First-principles data

Crystal  Space group  Case  Method  Result
Al2BN2Sb  P3m1  -  optB88-vdW  density of states within about 0.4 eV of the Fermi energy 0.115 states/eV per atom
Hf2Ir2Co2InGa  P-4m2  P-4m2 site ordering, fraction of unlike pairs = 100%  HLE17  density of states within about 0.4 eV of the Fermi energy 0.334 states/eV per atom; spin polarisation of the electronic states near the Fermi level 71.95 %; largest on-site spin moment 1.328 μ_B
Ca2Sc3S6  C2/m  -  HISS  density of states within about 0.4 eV of the Fermi energy 0.247 states/eV per atom
Ti4Se7Te  P3m1  -  HSE06+D3(BJ)  density of states within about 0.4 eV of the Fermi energy 0.216 states/eV per atom
Ti3C2Si MAX phase  -  -  DFT-LDA  density of states within about 0.4 eV of the Fermi energy 0.312 states/eV per atom
4Hc-tantalum diselenide  -  -  r2SCAN meta-GGA  density of states within about 0.4 eV of the Fermi energy 0.635 states/eV per atom
La3Ni2Sn7  Cmmm  -2.4% uniaxial strain along [010]  r2SCAN meta-GGA  density of states within about 0.4 eV of the Fermi energy 0.402 states/eV per atom; uniaxial stress (tension positive) -2.933 GPa
Sc2In2Al3Sb7  Cm  -  DFT (PBEsol)  density of states within about 0.4 eV of the Fermi energy 0.471 states/eV per atom
Ir8Li3MgGe4  I4/mmm  -  optB88-vdW  density of states within about 0.4 eV of the Fermi energy 0.239 states/eV per atom
WV2SnS8  P2/m  -  r2SCAN+D3(BJ)  density of states within about 0.4 eV of the Fermi energy 0.510 states/eV per atom; spin polarisation of the electronic states near the Fermi level 43.86 %; largest on-site spin moment 1.542 μ_B
Si3GeSn2  P3m1  biaxially strained by -3% in the (0001) plane, cell otherwise fixed  AM05  density of states within about 0.4 eV of the Fermi energy 0.187 states/eV per atom
ZrRu2Si3  I4/mmm  -  r2SCAN meta-GGA  density of states within about 0.4 eV of the Fermi energy 0.616 states/eV per atom
cabriite (Pd2CuSn)  -  -  r2SCAN meta-GGA  density of states within about 0.4 eV of the Fermi energy 0.446 states/eV per atom; total-energy difference E − E_Pmma 3.10 meV atom⁻¹
Ta3Ge  I-4  -  DFT-LDA  density of states within about 0.4 eV of the Fermi energy 0.669 states/eV per atom
Ti2TaNbCo12  P4/mmm  ε_[100] = +0.8%, uniaxial  r2SCAN meta-GGA  density of states within about 0.4 eV of the Fermi energy 1.011 states/eV per atom; strain energy 0.529 meV atom⁻¹; uniaxial stress (tension positive) 2.031 GPa
Ni5Cu7  P3m1  at 4.5 GPa  DFT (PBEsol)  density of states within about 0.4 eV of the Fermi energy 0.926 states/eV per atom; spin polarisation of the electronic states near the Fermi level -32.50 %; largest on-site spin moment 0.436 μ_B